VCrO2 (space group #166), on the lattice of VMoO2
functional: r2SCAN
remark: doubtful; without LO-TO splitting
top optical phonon: 643 cm⁻¹